Formula, Symmetry, Method, Remark, Result
monoclinic Cr3FeS6, "P2_1/m, no. 11", r²SCAN, -, volume per atom 18.5 Å^3/atom
cubic AlOsTa2, "Fm-3m, no. 225", r²SCAN, -, net magnetization 0.00 Bohr magnetons per atom
Ca2Rh3As, R-3m, r2SCAN+rVV10, -, net magnetization 0.00 Bohr magnetons per atom
rhombohedral Nd2K5Te3, "R-3m, no. 166", r²SCAN, -, density 2.83 g/cm3; formation energy ΔE_cp relative to the most competing phases 85 meV atom⁻¹; N(E_F) 0.46 per eV per atom
InGaIr2S6, Fdd2, r²SCAN, -, shear modulus G 45 GPa; elastic modulus 118 GPa
tetragonal Fe2SrNaO6, "P4/mmm, no. 123", r²SCAN, -, net magnetization 0.76 Bohr magnetons per atom
monoclinic Ru2Sm5, "C2/c, no. 15", GGA-PBE, 4f moments left out, net magnetization 0.00 Bohr magnetons per atom
Hf5GaSb3, P63/mcm, GGA-PBE, -, volume per atom 20.8 Å^3/atom